Calculated properties

compound & method & remark & 0 K thermochemical threshold energy [eV] \\
\hline
gas-phase electron-impact dissociative ionization InCl2Br + e⁻ → Cl⁺ + InClBr + 2e⁻ & CCSD(T)//ωB97X-D3(BJ) & not checked against measurements & 16.56 \\